V₂AlC(0001) (P6₃/mmc)/GaAs(111)B (F4̄3m) by r2SCAN+rVV10 (remark: this method failed a lab check: work of separation) => work of separation (WoS) 3.50 J/m²
LiNbO₃(112̄0) (lithium niobate type) with a Sn(100) overlayer by r2SCAN+rVV10 (remark: this method failed a lab check: a work of adhesion's change between two substrates) => interfacial cleavage energy 0.37 J/m², work of adhesion (capped at twice the metal surface energy) 0.37 J/m², equilibrium contact angle 112 deg